{"compound": "Zn and Zr co-doped wurtzite AlN (8.33% and 8.33% of cation sites, respectively)", "system": "(0001) film, +3% biaxial strain, one Al40Zn4Zr4N48 SQS", "method": "PBEsol", "remark": "not checked against measurements", "stiffened longitudinal acoustic velocity along c [km/s]": 8.65}